DFT results

formula & system & theory & remark & minimum Ni-Ni interatomic distance in the cluster [Å] & shortest distance to a surface H atom [Å] & Q$_{Bader}$ of the cluster [e] & cluster net spin magnetic moment from Hirshfeld analysis [μ_B] & adhesion energy relative to the free cluster frozen in its supported geometry (positive = bound) [eV] \\
\hline
Ni_3/SiO$_{2}$(101) (α-cristobalite, 2.4 OSiMe3 nm⁻², 2.4 OH nm⁻²) & energetically preferred flat adsorption geometry & r²SCAN+rVV10 & an atom lies within the surface & 2.20 & 1.82 & 0.27 & 2.1 & 2.53 \\